| crystal | symmetry | system | functional | remark | result | measured |
|---|---|---|---|---|---|---|
| Au$_4$Cu$_3$Ni | Pmmm | - | DFT-r2SCAN | - | lattice constant a 3.569 Å; lattice constant b 4.018 Å; lattice constant c 8.014 Å | - |
| GaNSiSr$_2$ | P2$_1$/m | - | SOGGA11 | - | shear modulus (Hill average) 30.16 GPa; Young's modulus (Hill average) 73.25 GPa; highest zone-centre vibration of the computed cell 594.0 cm⁻¹; Poisson's ratio (Hill average) 0.214; longitudinal speed of sound in a polycrystal 4.617 km/s; transverse speed of sound in a polycrystal 2.784 km/s | - |
| InO$_3$Ta | C2/m | - | DFT-r2SCAN | - | shear modulus (Hill average) 12.70 GPa; Young's modulus (Hill average) 34.20 GPa; Poisson's ratio (Hill average) 0.347; longitudinal speed of sound in a polycrystal 2.842 km/s; transverse speed of sound in a polycrystal 1.376 km/s | - |
| AlCo$_2$Si$_2$ | P-3m1 | - | DFT (LDA) | - | computed band gap 0.00 eV | - |
| Al$_7$Co$_3$Ni$_4$ | Pm | neutral C interstitial, relative to the pure elements, supercell of 28 atoms | DFT-r2SCAN | - | formation energy 2.98 eV | - |
| (001) CrNiP surface | Pnma | 6.7 Å thick | DFT-PBEsol | not the ground state | computed band gap 0.00 eV | - |
| (11-20) Co$_3$NiRh$_2$ surface | P3m1 | 6.4 Å thick | vdW-DF-cx | - | computed band gap 0.00 eV | - |
| (10-10) Co$_2$Fe$_7$ surface | P-3m1 | 13.7 Å thick | DFT-r2SCAN | - | net magnetic moment 2.55 μB/atom | - |
| K2SiAs2 | Ibam | Ga substituting for Si, 1 in 10 | DFT-r2SCAN | - | substitution energy 0.28 eV | - |
| (110) ordered MgSe$_{0.5}$Te$_{0.5}$ surface | P4/mmm | 17.1 Å thick | mBEEF | - | ionization energy 5.54 eV | - |
| SSeZr | P2/m | neutral S-on-Se antisite defect, relative to the pure elements, supercell of 24 atoms | DFT (LDA) | doubtful: it includes the strain energy of another functional's geometry | formation energy -0.49 eV | - |
| K$_2$PbSe$_4$Sn$_2$ | C2/m | - | HISS+SOC | - | computed band gap 1.16 eV | - |
| Al$_3$AuRu$_2$ | P4/mmm | - | DFT (LDA) | doubtful: it includes the strain energy of another functional's geometry | formation energy -0.63 eV/atom | - |
| (11-20) BiCoCuSn surface | P3m1 | 4.1 Å thick | DFT-PBEsol | - | surface energy 0.92 J/m2 | - |
| (101) Br$_4$Cl$_2$MnTl$_2$ surface | I4/mmm | 5.7 Å thick | HISS | - | electron affinity 6.15 eV | - |
| (010) ordered Sn$_{0.25}$Ge$_{0.75}$ surface | Imm2 | 6.8 Å thick hydrogen-passivated film | DFT (LDA) | - | work function 4.33 eV | - |
| (110) AgLa$_2$Sr surface | P4mm | 5.3 Å thick | v2-sregTM | - | work function 2.69 eV | - |
| AlBa$_3$O$_9$Sn$_2$ | P-3m1 | neutral Al interstitial, 30-atom supercell | MGGAC | - | density of states within about 0.4 eV of the Fermi level 0.050 states/eV per atom | - |
| BaO$_{12}$Ru$_2$SrTe$_2$ | C2 | - | SevenNet-l3i5 (machine-learned potential) | - | shear modulus (Hill average) 31.19 GPa; Young's modulus (Hill average) 83.24 GPa; highest zone-centre vibration of the computed cell 613.9 cm⁻¹; energy of mixing from SrRuTeO6 and BaRuTeO6 in the P312 structure 6.053 meV/atom; Poisson's ratio (Hill average) 0.334; longitudinal speed of sound in a polycrystal 4.878 km/s | - |
| SnBiSe3 | P21/m | - | PET-OMat-S (machine-learned potential) | without LO-TO splitting | highest zone-center phonon frequency 188 cm-1 | - |
| ordered Ge$_{0.8}$Si$_{0.2}$ | Cm | neutral missing Si atom (site 2 of 2), 50-atom supercell | GFN1-xTB (tight binding) | - | computed gap between filled and empty levels 0.000 eV | - |
| alpha-NiMoO4 | C2/m | - | vdW-DF-cx | doubtful: it includes the strain energy of another functional's geometry | formation energy -1.69 eV/atom | formation enthalpy -251.3 kcal/mol (298 K) |
| (100) InLu$_2$Ni$_2$ surface | P4/mbm | 10.8 Å thick | r²SCAN+SOC | doubtful | density of states within about 0.2 eV of the Fermi level 0.612 states/eV per atom | - |
| BaNb$_2$O$_6$ | Pbam | Re incorporated on the Nb sublattice, 1 out of 8 | DFT (LDA) | doubtful: the moment doesn't fit the electron count, so bands are partly filled on this k-mesh | net spin moment of the cell 1.892 μB; largest spin moment on one atom 1.090 μB | - |
| Cr$_2$MnO$_8$ | P-3 | 2D sheet, 1 monolayer | GW (G0W0 from r²SCAN) | - | computed band gap 3.61 eV | - |
| U2Pd2Sn | P4/mbm | (100) surface, 3.7 Å film | DFT-PBEsol | - | work function 3.72 eV | - |
| Cd2GeSe4 | I-42m | (101) surface, 5.2 Å film | DFT-HSE06 | - | mean distance to the nearest neighbour 2.410 Å; distance between the film's outermost nuclei 3.805 Å; shortest distance between two atoms 2.323 Å | - |
| Co$_5$Cu$_2$Ni | Pmm2 | Fe incorporated on the Co sublattice (next to 8 Co and 4 Cu), 1 out of 20 | DFT-r2SCAN | - | density of states within about 0.4 eV of the Fermi level 0.813 states/eV per atom; spin polarisation near the Fermi level -64.96 %; net spin moment of the cell 40.44 μB; largest spin moment on one atom 2.986 μB | - |
| CuIn$_3$Pd$_{12}$ | P4/mmm | Cd incorporated on the In sublattice (site 1 of 2), 1 out of 6 | PET-MAD-S 1.6 (machine-learned potential) | - | substitution energy 0.73 eV | - |
| Bi$_4$Mg$_4$Pd$_5$ | R3m | In incorporated on the Mg sublattice (13-fold site), with 6.25% indium | DFT-r2SCAN | - | density of states within about 0.4 eV of the Fermi level 0.335 states/eV per atom | - |
| Cs2CaSe2 | C2/c | P substituting for Se, 1 in 12 | DFT-HSE06 | - | lattice constant a 10.92 Å; lattice constant b 14.34 Å; lattice constant c 7.375 Å; mean distance from the doped site to its 2 nearest neighbours 2.879 Å; change in volume per atom 0.068 % | - |
| IrPt8 | I4/mmm | (110) surface, 5.9 Å film | HISS | - | work function 5.86 eV | - |